Q: What does PET-MAD-S 1.6 (machine-learned potential) give for Zn2Ge2P3Sb in C2?
A: The average volume per atom is 21.8 Å³ per atom.

Task: estimate the r2SCAN result for ZrIrBi in F-43m.
Answer: orientationally averaged effective hole mass (harmonic average) 0.178 mₑ

Q: What does r²SCAN+D3(BJ) give for Hg3Cd3S4Se2 in P3m1 (remark: doubtful: it includes the strain energy of another functional's geometry)?
A: The formation energy is -0.54 eV per atom.

Task: estimate the HSE06 result for IrRuTiMg in F-43m.
Answer: average volume per atom 14.4 Å³ per atom

Task: estimate the PET-OMat-S (machine-learned potential) result for GaIn3NAs3 in P3m1.
Answer: elastic modulus C44 23.90 GPa, Poisson's ratio from the Hill-averaged bulk and shear moduli 0.299, empirical Vickers hardness estimate 4.071 GPa, polycrystalline longitudinal sound velocity 4.132 km s⁻¹, vt (polycrystal) 2.211 km s⁻¹ and Debye temperature from elastic constants 252.9 K

Q: What does HSE06 give for GaAgPd2 in P4/mmm?
A: The calculated band gap Eg is 0.00 eV.

Task: estimate the r2SCAN result for KHBr2 in C2/c (remark: doubtful).
Answer: orientationally averaged effective hole mass (harmonic average) 1.362 mₑ

Task: estimate the Stillinger-Weber (force field) result for Hg2CdS2Se in Cmc21.
Answer: bulk elastic modulus 61 GPa

Q: What does SevenNet-0 (machine-learned potential) give for stannite-type HgCu2GeTe4?
A: The formation energy is -0.15 eV per atom.

Task: estimate the HSE06 result for Al2CuTi in R3m (remark: without LO-TO splitting).
Answer: highest phonon wavenumber at q = 0 (without LO–TO splitting) 328 cm-1

Q: What does r2SCAN give for LuCsO2 in R-3m?
A: The formation energy is -2.89 eV per atom.

Q: What does PBEsol give for aluminum tetraoxycarbide in Cmc21 (-2% uniaxial strain along [010]) (remark: without LO-TO splitting)?
A: The highest phonon wavenumber at q = 0 (without LO–TO splitting) is 899 cm-1.